{"formula": "Cl6 Co1 Mn1 Tl1", "sg": "P1", "xc": "r2SCAN+U+rVV10", "volume [Å3/atom]": 26.1}
{"formula": "Cu(IO3)2 (copper(II) iodate)", "sg": "P21/m", "xc": "r2SCAN+rVV10", "volume [Å3/atom]": 14.1}